r²SCAN run on GaN (gallium mononitride), Ga_i, most favourable atomic arrangement for each defect charge (remark: not checked against measurements) finished: P_min (q = +2, EF at VBM), lowest principal value of the elastic dipole tensor Pij (P > 0 for expansion) = 22.4 eV, intermediate principal value of the force dipole tensor (elastic dipole, positive for dilation of the crystal) in the +2 charge state, EF at the valence band top = 22.4 eV, most positive principal value of the elastic dipole tensor for charge state +2, Fermi level pinned at the VBM (positive for an expansive defect) = 24.0 eV
DD-r2SCAN run on diamond (carbon), N_C–Va_C, most favourable atomic arrangement for each defect charge finished: P_min (q = -1, EF at VBM), lowest principal value of the elastic dipole tensor Pij (P > 0 for expansion) = -4.5 eV, intermediate principal value of the force dipole tensor (elastic dipole, positive for dilation of the crystal) in the -1 charge state, EF at the valence band top = -4.5 eV, most positive principal value of the elastic dipole tensor for charge state -1, Fermi level pinned at the VBM (positive for an expansive defect) = 8.4 eV
r²SCAN run on 4H-carborundum, B_Si, most favourable atomic arrangement for each defect charge (remark: not checked against measurements) finished: P_min (q = -1, EF at VBM), lowest principal value of the elastic dipole tensor Pij (P > 0 for expansion) = -10.3 eV, intermediate principal value of the force dipole tensor (elastic dipole, positive for dilation of the crystal) in the -1 charge state, EF at the valence band top = -10.3 eV, most positive principal value of the elastic dipole tensor for charge state -1, Fermi level pinned at the VBM (positive for an expansive defect) = -5.7 eV
r²SCAN run on MgO (magnesium monoxide), Zn_Mg, most favourable atomic arrangement for each defect charge (remark: the supercell may bias an open shell's anisotropy; not checked against measurements) finished: P_min (q = +1, EF at VBM), lowest principal value of the elastic dipole tensor Pij (P > 0 for expansion) = -0.1 eV, intermediate principal value of the force dipole tensor (elastic dipole, positive for dilation of the crystal) in the +1 charge state, EF at the valence band top = 1.6 eV, most positive principal value of the elastic dipole tensor for charge state +1, Fermi level pinned at the VBM (positive for an expansive defect) = 1.8 eV
r²SCAN run on A-type lanthanum sesquioxide, Al_La, most favourable atomic arrangement for each defect charge (remark: the supercell may bias an open shell's anisotropy; unreliable, as a carrier is only weakly bound; not checked against measurements) finished: P_min (q = -1, EF at VBM), lowest principal value of the elastic dipole tensor Pij (P > 0 for expansion) = -7.1 eV, intermediate principal value of the force dipole tensor (elastic dipole, positive for dilation of the crystal) in the -1 charge state, EF at the valence band top = -6.2 eV, most positive principal value of the elastic dipole tensor for charge state -1, Fermi level pinned at the VBM (positive for an expansive defect) = 0.8 eV
r²SCAN run on Cu (copper), Mn_Cu–Va_Cu, lowest-energy structure on the migration pathway (remark: a rival form or path lies close; the same calculation in PBEsol missed its lab check) finished: lowest principal value of the force dipole tensor (positive when it dilates the crystal) = -1.6 eV, intermediate eigenvalue of the elastic dipole tensor (positive for lattice expansion) = -0.2 eV, elastic dipole tensor, max. principal value (> 0 for expansion) = 0.6 eV
HSE run on GaAs (gallium monoarsenide), Ru_i, most favourable atomic arrangement for each defect charge finished: P_min (q = +1, EF at VBM), lowest principal value of the elastic dipole tensor Pij (P > 0 for expansion) = 1.1 eV, intermediate principal value of the force dipole tensor (elastic dipole, positive for dilation of the crystal) in the +1 charge state, EF at the valence band top = 1.1 eV, most positive principal value of the elastic dipole tensor for charge state +1, Fermi level pinned at the VBM (positive for an expansive defect) = 6.8 eV
HSE run on β-Si3N4 [P63/m], interstitial H, in the lowest form on its migration path (remark: not checked against measurements) finished: P_min (q = +1, EF at VBM), lowest principal value of the elastic dipole tensor Pij (P > 0 for expansion) = 1.6 eV, intermediate principal value of the force dipole tensor (elastic dipole, positive for dilation of the crystal) in the +1 charge state, EF at the valence band top = 4.0 eV, most positive principal value of the elastic dipole tensor for charge state +1, Fermi level pinned at the VBM (positive for an expansive defect) = 4.0 eV